Calculated properties

ZnMnS2 (P3m1)
functional: DFT-r2SCAN
density: 3.73 g/cm³
energy above competing phases: 15 meV/atom
cohesive energy: 3.69 eV/atom

Na2AgLuCl6 (P21/c)
functional: DFT-r2SCAN
density: 3.72 g/cm³
energy above competing phases: 5 meV/atom
cohesive energy: 3.71 eV/atom

Hf$_4$ReOs$_4$Sn (R$\bar{3}$m)
functional: DFT-r2SCAN
density: 17.38 g/cm³
energy above competing phases: 112 meV/atom
cohesive energy: 7.38 eV/atom
states at Fermi level: 0.55 per eV per atom

U$_3$TiSb$_5$ (P6$_3$/mcm)
functional: r2SCAN+rVV10
density: 10.04 g/cm³
energy above competing phases: -64 meV/atom
cohesive energy: 4.78 eV/atom
states at Fermi level: 0.66 per eV per atom

MnO$_2$ (I$\bar{4}$)
functional: r2SCAN+U
density: 3.36 g/cm³
energy above competing phases: 418 meV/atom
experiment: MnO2 (β, P42/mnm): density 5.03 g/cm³

NaAuF4 (P4/mcc)
functional: DFT-r2SCAN
density: 5.69 g/cm³
energy above competing phases: 67 meV/atom
cohesive energy: 3.18 eV/atom
experiment: NaAuF4 (KBrF4 type, I4/mcm): density 5.88 g/cm³ (powder, X-ray density)

β-Be$_3$N$_2$
functional: DFT-PBE
density: 2.66 g/cm³
energy above competing phases: 29 meV/atom
cohesive energy: 5.38 eV/atom
experiment: density 2.71 g/cm³ (β, hexagonal, theoretical density)

Li5IO6 (C2/m)
functional: DFT-PBE
density: 3.83 g/cm³
energy above competing phases: -211 meV/atom
cohesive energy: 3.87 eV/atom

LiAs$_4$O$_6$Cl (R$\bar{3}$m)
functional: r2SCAN+rVV10
density: 3.43 g/cm³
energy above competing phases: 221 meV/atom
cohesive energy: 3.91 eV/atom

Na$_2$C$_2$ (Pa$\bar{3}$)
functional: DFT-r2SCAN
density: 1.63 g/cm³
energy above competing phases: 128 meV/atom
cohesive energy: 4.22 eV/atom
experiment: Na2C2 (I41/acd): density 1.58 g/cm³ (288 K)

Rb$_2$KCu$_3$P$_2$ (R$\bar{3}$m)
functional: DFT-r2SCAN
density: 3.81 g/cm³
energy above competing phases: 23 meV/atom
cohesive energy: 2.97 eV/atom

LuUF$_8$ (P$\bar{4}$2m)
functional: r2SCAN+U
density: 7.47 g/cm³

TiCuAl (Imma)
functional: DFT-r2SCAN
density: 5.29 g/cm³
energy above competing phases: 10 meV/atom
cohesive energy: 4.45 eV/atom
states at Fermi level: 0.46 per eV per atom

Ni$_2$Al$_2$O$_5$ (C2/m)
functional: r2SCAN+U
density: 4.97 g/cm³
energy above competing phases: 77 meV/atom

AgTcF$_7$ (P1)
functional: r2SCAN+rVV10
density: 5.08 g/cm³
energy above competing phases: 21 meV/atom
cohesive energy: 3.76 eV/atom

Rb$_3$NiO$_2$ (P3$_1$21)
functional: DFT-r2SCAN
density: 3.95 g/cm³
energy above competing phases: 15 meV/atom
cohesive energy: 3.20 eV/atom